Simulation summary

| Compound | Symmetry | Functional | Result |
|---|---|---|---|
| Al2GaN3 | Cm | GGA-PBEsol | hole mass (harmonic mean over directions) 0.582 m_e |
| fluorite-type Ga2Au | - | GGA-PBEsol | density of states within about 0.2 eV of the Fermi level 0.304 states/eV per atom; mean Fermi velocity 11.29 10⁵ m/s; shear modulus (Hill average) 18.92 GPa; Young's modulus (Hill average) 52.94 GPa; elastic constant C11 102.5 GPa; elastic constant C12 79.54 GPa |